When the ordered Sn0.25Ge0.75 (100) surface in P2/m, monoclinic (film thickness: 20.5 Å, termination: H) is calculated with DFT (PBEsol) (remark: doubtful: a label or description may not fit the structure that was computed), the calculated band gap is 0.0 eV. We ran SevenNet-l3i5 (machine-learned potential) on a neutral As-on-Se antisite in Sc2AsSe in P4/mmm (32-atom cell, from the pure elements) and found that its defect formation energy is 0.7 eV. We ran r2SCAN+rVV10 on CuMgP in P63mc, hexagonal and found that its volume is 15 Å³ per atom. When the (110) surface of CsPSSe2 in Immm (22.7 Å film) is calculated with DFT (r2SCAN), the surface energy is 0.1 J/m². We ran DFT (PBEsol) on InAl3N2P2 in P3m1 and found that its elastic Debye temperature is 465.6 K. We ran SevenNet-l3i5 (machine-learned potential) on Ba4GaFeSe2 in Pm (remark: doubtful: it relaxed to a cell whose proportions differ from the given one's by over 8%) and found that its volume is 41 Å³ per atom. When a 2D form of TiZrHfTe6 in Cm, monoclinic (2 monolayers) is calculated with r2SCAN+rVV10, the work function is 5.0 eV. We ran DFT (r2SCAN) on Te substituting for As (site 3 of 7) in In6GaAs7 in Cm (1 in 21) and found that its lattice constant a is 7.442 Å, its lattice constant b is 4.325 Å, its lattice constant c is 24.68 Å, its mean distance from the doped site to its 4 nearest neighbours is 2.897 Å and its change in volume per atom is 1.982 %.